{"formula": "interstitial O near the interface of SiO2 on the polar faces of 4H-SiC (model 3)", "case": "0.3 Å into the 4H-SiC from interface 1, the Si face, (0001), of 4H-SiC against SiO2, bonded to 2 Si at charge 0, bonded to 2 Si at charge -2", "xc": "HISS", "remark": "one site in one model; shallow levels aren't counted; the defect moves or rebonds away from this site; its depth differs with its charge", "stable charge state q at EF = EV (4H-SiC) [e]": 0.00, "most stable charge state when EF lies at the CBM of 4H-SiC [e]": -2}
{"formula": "antiparallel stack of one upper MgCl2 layer and one lower GaS layer with the AbbA BaC stacking pattern", "case": "sites lettered from the bottom, anions in capitals, strained to a common lattice", "xc": "optB86b-vdW", "remark": "not checked against measurements", "vertical separation between the closest atomic planes of neighboring layers [angstrom]": 3.152, "electrostatic potential jump from the vacuum below to the vacuum above [mV]": 95.4, "interlayer shear mode of rigid layers [cm-1]": 17.8, "LB mode frequency (rigid-layer approximation) [cm-1]": 38.2}
{"formula": "amorphous Ga-Zn oxide (Ga:Zn = 1:1)", "case": "Zn atom (bonded to 4 O; 3.82 Å from the defect) at an O vacancy with one H 2.2 Å away (charge -1; as H on metal; the missing O was bonded to 1 Ga and 3 Zn; the metals nearest to the vacant site are Zn at 1.5 Å, Zn at 1.9 Å, Zn at 2.1 Å, Ga at 2.3 Å and Ga at 3.4 Å)", "xc": "r2SCAN", "remark": "not checked against measurements; a learned potential made the glass; the structure isn't a minimum in HSE06; metals trap two of the electrons; without the cell's charged background, about 0.2 eV higher per unit of positive charge; with the core hole its sign may differ", "initial-state Zn 1s core-level binding energy shift relative to the Zn average in the defect-free film [eV]": -0.40, "initial-state contribution to the Zn 1s binding energy shift, referenced to the same atom with no defect present [eV]": -0.29}
{"formula": "alpha-Al2O3", "sg": "R-3c", "case": "Zn on Al's site next to interstitial H, net spin 1 μB at charge +1 and 0 μB at charge 0", "xc": "r2SCAN", "remark": "such energies were too low in their lab check", "vertical PL energy, conduction band electron captured by the defect at q = +1 [eV]": 6.20, "E_opt (vertical), hole photoionization to the valence band from charge +1 [eV]": 0.95}
{"formula": "the reaction CH3N(C)CH2C(CH3)O* → CH3N(C)CH2C(CH2)O* + H* on Ni(111)", "xc": "harmonic transition-state theory on RPBE//rev-vdW-DF2", "log10 of the rate constant of the forward reaction in s⁻¹ at 200 °C": 8.5, "log10 of the rate constant of the forward reaction in s⁻¹ at 300 °C": 9.3, "log10 of the rate constant of the forward reaction in s⁻¹ at 400 °C": 9.9, "lg(k_rev/s⁻¹) at 300 °C, site-normalised, unit coverages": 6.4}
{"formula": "non-crystalline In-Zn oxide of metal composition In:Zn = 1:5", "case": "metal with a share of the trapped electrons at interstitial H (charge -1; with two electrons trapped on metals)", "xc": "r2SCAN", "remark": "such values missed their lab check; a learned potential made the glass; most sites may ionize in a larger cell; some sites include a lasting rearrangement of the glass; most sites are probably less stable than at charge +1", "zinc-67 quadrupolar coupling magnitude C_Q averaged across 30 sites where the atom is zinc [MHz]": 22.4, "min abs(C_Q) of ⁶⁷Zn over 30 sites where the atom is Zn [MHz]": 7.5, "largest absolute ⁶⁷Zn quadrupole coupling constant C_Q among 30 sites occupied by Zn [MHz]": 44.4, "standard deviation (1σ) of the magnitude of the ⁶⁷Zn quadrupolar coupling constant C_Q over 30 Zn sites [MHz]": 11.9, "⁶⁷Zn quadrupole coupling constant magnitude C_Q averaged over the 6 sites where the ⁶⁷Zn bonds to 2 O [MHz]": 41.9, "⁶⁷Zn quadrupole coupling constant magnitude C_Q averaged over the 24 sites where the ⁶⁷Zn bonds to 3 O [MHz]": 17.6}
{"formula": "niobium arsenide", "sg": "I4_1md", "case": "suspended (100)-oriented film, 0.69 nm in thickness,, 4 atomic layers, with 2.4 N atoms/nm² adsorbed in an ordered layer on the top face, 300 K, current along [001]", "xc": "PBEsol + non-self-consistent spin-orbit coupling on rescaled r²SCAN geometries", "remark": "not checked against measurements; functionals differ widely on its moments; run without spin, though it may be magnetic", "ballistic-limit G/W (chemical potential shift Δμ = -0.2 eV) [G₀/nm]": 1.13, "ballistic-limit G/W (chemical potential shift Δμ = -0.1 eV) [G₀/nm]": 0.877, "ballistic-limit G/W (chemical potential shift Δμ = +0.1 eV) [G₀/nm]": 0.880, "ballistic-limit G/W (chemical potential shift Δμ = +0.2 eV) [G₀/nm]": 1.39}
{"formula": "the gas-phase dissociative ionization e⁻ + Sc(NH2)(NEtMe)2 → Sc(NEtMe)2 + NH2⁺ + 2 e⁻", "xc": "B2GP-PLYP-D3(BJ)//ωB97X-D3(BJ)", "remark": "not checked against measurements", "0 K thermochemical threshold energy [eV]": 15.41}
{"formula": "SiH3Cl* → SiH3* + Cl* on Br-precovered, Si-terminated Mo3Si(110) (7.4 Br/nm²)", "case": "1.35 nm² cell", "xc": "rev-vdW-DF2", "remark": "the layer rearranges into a higher form than its reference, and a lower one may exist", "Si-Cl bond length in the transition state (breaking bond) [angstrom]": 2.98, "magnitude of the imaginary vibrational wavenumber at the saddle point, slab kept rigid [cm-1]": 92, "Bader charge on the adsorbate in the transition state (net) [e]": -0.50, "ZPE correction to the forward barrier [eV]": -0.02}
{"formula": "amorphous SiO2 of ordinary density, built by bond switching", "case": "reaction Si-O + HBr → Si-Br + H-O of one molecule with one Si-O bond, at one 1.64 Å bond picked for a low transition state, with the attacked Si bonded to 4 O, and the leaving O to 2 Si at an angle of 113° to the bond", "xc": "rev-vdW-DF2 on r²SCAN+rVV10 geometries", "remark": "not checked against measurements; the glass is a bond-switching model", "relative energy ΔE of the reactant complex (free gas + empty glass = 0) [eV]": -0.17}
{"formula": "amorphous 1:4:1 indium-gallium-zinc oxide", "case": "O atom (of those within 4 Å) whose 1s level changes most at an O vacancy holding one H (charge +1)", "xc": "LAK on r²SCAN geometries", "remark": "such values missed their lab check; a learned potential made the glass; some sites include a lasting rearrangement of the glass", "mean magnitude of the ¹⁷O quadrupolar coupling constant C_Q over 24 sites [MHz]": 4.58, "smallest absolute ¹⁷O quadrupole coupling constant C_Q among 24 sites [MHz]": 2.28, "unsigned ¹⁷O QCC (C_Q), max. over 24 sites [MHz]": 6.39, "SD (1σ) of abs(C_Q) for ¹⁷O over 24 sites [MHz]": 1.09, "site-averaged magnitude of C_Q for ¹⁷O coordinated to 2 Ga and 1 Zn (3 sites) [MHz]": 4.57, "mean ¹⁷O abs(C_Q), 9 sites bonded to 3 Ga [MHz]": 5.39}
{"formula": "tungsten disilicide", "sg": "I4/mmm", "case": "carbon trapped by the silicon vacancy, C next to 1 Si and 4 W", "xc": "r²SCAN+rVV10 on rescaled r²SCAN geometries", "remark": "not checked against measurements", "binding energy of interstitial carbon to the vacancy excluding ZPE (positive for attraction) [eV]": 3.04, "C–vacancy binding energy (relative to interstitial C, positive for attraction, with r2SCAN ZPE correction) [eV]": 3.09}